First-principles data

[r2SCAN molecular dynamics] bare (100) face of W, one impact of a neutral 25 eV He atom, incident along the normal, on a line that passes 1.36 Å from W at the top and 1.23 Å from W 1.5 Å below the top, slab at 0 K, depths below the host's highest atom, negative above it (remark: one trajectory, not a mean): potential energy gained by the system at time 0.4 fs = 0.03 eV, potential energy gained by the system at time 2.2 fs = 0.13 eV, potential energy gained by the system at time 4.1 fs = 0.37 eV, potential energy gained by the system at time 6 fs = 1.10 eV, potential energy gained by the system at time 8 fs = 3.56 eV, potential energy gained by the system at time 10 fs = 5.39 eV
[r2SCAN molecular dynamics] bare Si0.5Ge0.5(100), with buckled dimers (p(2×2)), one impact of a neutral 25 eV Ar atom, incident along the normal, aimed at a point 0.1 Å from the middle of the widest gap between the top atoms, on a line that passes 0.51 Å from Ge 2.9 Å below the top and 1.52 Å from Ge 4.3 Å below the top, slab at 0 K, depths below the host's highest atom, negative above it (remark: one trajectory, not a mean): potential energy gained by the system at time 1.2 fs = -0.03 eV, potential energy gained by the system at time 7.1 fs = 0.02 eV, potential energy gained by the system at time 13 fs = 0.31 eV, potential energy gained by the system at time 19 fs = 1.40 eV, potential energy gained by the system at time 25.2 fs = 4.53 eV, potential energy gained by the system at time 32.2 fs = 10.85 eV
[r2SCAN molecular dynamics] initially bare TiN(100), then modified (N replaced by 3 F: 1.4 per nm²), recoil ejection of F from the surface, kick along the outward normal to the F atom, which has 1 F-Ti bond to the surface and is outermost, 0.71 nm² cell at 0 K, one trajectory after a recoil of 6.491 eV (remark: the fragment may still share charge with the slab where its flight was stopped): potential energy gained by the system at time 6.87 fs = 1.23 eV, potential energy gained by the system at time 14.75 fs = 2.64 eV, potential energy gained by the system at time 22.35 fs = 3.50 eV, potential energy gained by the system at time 32.77 fs = 4.17 eV, potential energy gained by the system at time 44.36 fs = 4.42 eV
[r2SCAN molecular dynamics] bare (111) face of Pt, one impact of a neutral 6.8 eV Xe atom, incident at 30° from the normal, on a line that passes 1.24 Å from Pt at the top and 1.32 Å from Pt at the top, slab at 0 K, depths below the host's highest atom, negative above it (remark: one trajectory, not a mean): potential energy gained by the system at time 122.3 fs = 1.93 eV, potential energy gained by the system at time 152.3 fs = 2.21 eV, potential energy gained by the system at time 210.4 fs = 2.01 eV, potential energy gained by the system at time 239.1 fs = 1.83 eV, potential energy gained by the system at time 267.8 fs = 1.79 eV, potential energy gained by the system at time 325.5 fs = 1.44 eV
[r2SCAN molecular dynamics] bare Si(100) p(2x2) slab with tilted dimers, one impact of a neutral 25 eV Ar atom, incident along the normal, aimed at a point 0.1 Å from the middle of the widest gap between the top atoms, on a line that passes 2.00 Å from Si 1.4 Å below the top and 0.10 Å from Si 2.7 Å below the top, slab at 0 K, depths below the host's highest atom, negative above it (remark: one trajectory, not a mean): potential energy gained by the system at time 1.2 fs = -0.02 eV, potential energy gained by the system at time 7.1 fs = 0.05 eV, potential energy gained by the system at time 13 fs = 0.38 eV, potential energy gained by the system at time 19 fs = 1.55 eV, potential energy gained by the system at time 25.3 fs = 5.00 eV, potential energy gained by the system at time 32.4 fs = 10.97 eV
[r2SCAN molecular dynamics] fluorinated monoclinic HfO2(-111), with 18.3 F per nm², one impact of a neutral 50 eV Ar atom, incident along the normal, aimed at a point 0.1 Å from the middle of the widest gap between the top atoms, on a line that passes 1.73 Å from F 1.0 Å above the top and 1.85 Å from F 0.3 Å above the top, slab at 0 K, depths below the host's highest atom, negative above it (remark: one trajectory, not a mean): potential energy gained by the system at time 111.7 fs = 20.53 eV, potential energy gained by the system at time 153.7 fs = 20.00 eV
[r2SCAN molecular dynamics] amorphous SiO2 with 4.1 Si-CH3 per nm², one impact of a neutral 25 eV Ar atom, incident along the normal, aimed at a point 0.1 Å from the highest Si atom, on a line that passes 1.28 Å from H 1.7 Å above the top and 1.40 Å from C 0.8 Å above the top, slab at 0 K, depths below the host's highest atom, negative above it (remark: the total energy wasn't well conserved; one trajectory, not a mean; a learned potential made the glass): potential energy gained by the system at time 1.2 fs = -0.01 eV, potential energy gained by the system at time 7.1 fs = 0.07 eV, potential energy gained by the system at time 13 fs = 0.61 eV, potential energy gained by the system at time 19.1 fs = 2.09 eV, potential energy gained by the system at time 25.5 fs = 4.16 eV, potential energy gained by the system at time 34.3 fs = 11.06 eV
[r2SCAN molecular dynamics] Si3N4 (amorphous, rearranged, with NH2 and NH), recoil ejection of NH from the surface, kick along the outward normal to the group NH as a whole, which has 2 N-Si bonds to the surface and whose N lies 2.12 Å below the highest atom, 1.16 nm² cell at 0 K, one trajectory after a recoil of 10.53 eV (remark: a learned potential made the glass): potential energy gained by the system at time 4.76 fs = 1.75 eV, potential energy gained by the system at time 10.19 fs = 4.30 eV, potential energy gained by the system at time 16.77 fs = 6.04 eV, potential energy gained by the system at time 24.98 fs = 6.99 eV, potential energy gained by the system at time 33.95 fs = 7.35 eV, potential energy gained by the system at time 44.98 fs = 7.85 eV
[r2SCAN molecular dynamics] graphite(0001), one impact of a neutral 14 eV Ar atom, incident at 45° from the normal, on a line that passes 1.26 Å from C at the top and 0.43 Å from C at the top, slab at 0 K, depths below the host's highest atom, negative above it (remark: one trajectory, not a mean): potential energy gained by the system at time 1.3 fs = -0.03 eV, potential energy gained by the system at time 9.2 fs = 0.08 eV, potential energy gained by the system at time 17.2 fs = 0.75 eV, potential energy gained by the system at time 25.6 fs = 2.77 eV, potential energy gained by the system at time 33.1 fs = 4.43 eV, potential energy gained by the system at time 35.2 fs = 4.59 eV
[r2SCAN molecular dynamics] bare α-Al2O3(0001), recoil ejection of Al from the surface, kick along the outward normal to the Al atom, which has 6 Al-O bonds to the surface and lies 1.01 Å below the highest atom, 1.37 nm² cell at 0 K, one trajectory after a recoil of 25.2 eV: potential energy gained by the system at time 34.21 fs = 13.78 eV, potential energy gained by the system at time 40.36 fs = 15.10 eV, potential energy gained by the system at time 48.51 fs = 16.46 eV, potential energy gained by the system at time 56.12 fs = 17.15 eV, potential energy gained by the system at time 66.42 fs = 18.57 eV, potential energy gained by the system at time 78.17 fs = 20.10 eV